DFT results

## ScHf₂CuAu₂Zn₃ (Amm2)
r2SCAN results
shear elastic modulus: 39.2 GPa
Young's modulus E: 107 GPa
Poisson ratio (ν): 0.36
volumetric mass density: 11.3 g/cc
bulk modulus: 127 GPa
A^U: 7.4

## Ba₂MgIn₄Sn₃ (P4̄m2)
r2SCAN results
number of electrons in occupied 5s states per Sn atom: 1.4
occupied Sn 5s band centre relative to E_F: -7.67 eV
number of electrons in occupied 5p states per Sn atom: 3.0
occupied Sn 5p band centre relative to E_F: -3.10 eV

## YPd₄Ga₈ (I4/mmm)
r2SCAN results
plasma frequency: 4.65 eV
r.m.s. Fermi speed: 7.14 ×10⁵ m/s
ρ_0 × λ: 17.3 ×10⁻¹⁶ Ω m²
smallest principal plasma frequency: 4.14 eV
max. plasma freq.: 4.89 eV
electrical resistivity times electron mean free path (ρ·λ) for transport along the best axis: 16.0 ×10⁻¹⁶ Ω m²

## BaIrIn (C2/m)
r2SCAN results
reflectance dip wavelength: 520 nm
reflectivity at the bottom of the spectral dip: 38 %

## CaMg6Ga2 (P4/mmm)
r2SCAN results
shear elastic modulus: 25.9 GPa
Young's modulus E: 64.7 GPa
Poisson ratio (ν): 0.25
volumetric mass density: 2.65 g/cc
bulk modulus: 43.3 GPa
A^U: 0.50

## TiPd₁₂Al₃ (P4/mmm)
r2SCAN results
formation energy from the elements: -0.63 eV/atom

## Nd₇Pt₃ (P6₃mc)
r2SCAN results
d_NN(Nd–Pt): 2.91 Å

## Pd₂Pt₃Cu (C2/c)
r2SCAN results
ratio of absorption cross-section to particle volume for a small sphere suspended in water at wavelengths of 400 to 700 nm: 13 μm²/μm³
ratio of absorption cross-section to particle volume for a small sphere suspended in water at wavelengths of 700 to 1350 nm: 2.2 μm²/μm³

## NaOCN (R3m)
r2SCAN results
number of electrons in occupied 2p states per C atom: 1.9
occupied C 2p band centre relative to the VBM: -4.38 eV
number of electrons in occupied 2p states per O atom: 4.7
occupied O 2p band centre relative to the VBM: -4.05 eV
number of electrons in occupied 2p states per N atom: 3.9
occupied N 2p band centre relative to the VBM: -1.86 eV

## LaCu₅Ga₇ (Imm2)
r2SCAN results
K_0: 104 GPa

## Y₅Ni₂Se₂ (Cmce)
r2SCAN results
color coordinate L*: 70
a* value: 3
CIELAB b*: 4
chroma (C*_ab): 5

## Rb₂TeF₆ (I4/m)
r2SCAN shifted to the HSE06 gap results
long-wavelength refractive index: 1.54
ε_∞: 2.38
589 nm refractive index: 1.57
birefringence Δn at long wavelengths: 0.005
birefringence (λ = 589 nm): 0.006
Abbe's number: 30

## C₁₀H₁₂ClF₆N₄OPPtS (P1̄)
r2SCAN+rVV10 results
magnitude of the Cl quadrupole coupling constant: 44.4 MHz
highest Cl NQR frequency: 22.3 MHz

## ullmannite-type PdSbTe
r2SCAN results
stiffness matrix element C11: 145 GPa
stiffness matrix element C12: 55.5 GPa
stiffness matrix element C44: 30.7 GPa

## KSrMoCl₆ (P3̄1c)
r2SCAN+U+rVV10 results
m_h* (ab plane): 7.5 mₑ
hole effective mass along c: 4.2 mₑ

## Ru2RhPt6 (C2/m)
r2SCAN results
stiffness matrix element C44: 78.6 GPa
stiffness matrix element C55: 95.2 GPa
stiffness matrix element C66: 116 GPa
stiffness matrix element C15: -20.5 GPa
stiffness matrix element C25: 27.9 GPa
stiffness matrix element C35: -10.0 GPa